DFT results

When monoclinic Sc₄Ti₉C₁₁ [C2/m] is calculated with r²SCAN, the formation enthalpy is -0.86 eV atom⁻¹. When cubic YMn₂₆Co₂₇ [Pm3̄m] is calculated with r²SCAN, the K_0 is 194 GPa. We ran r²SCAN on the (10-10) surface of Y3Si2 [R-3] and found that its surface formation energy is 1.20 J/m². We ran r²SCAN on Co2NiSn3 [Cmmm] and found that its mass density is 8.65 g/cm^3, its energy relative to competing phases is 38 meV atom⁻¹, its cohesive energy of the solid is 3.98 eV atom⁻¹ and its N(E_F) is 0.31 per eV per atom.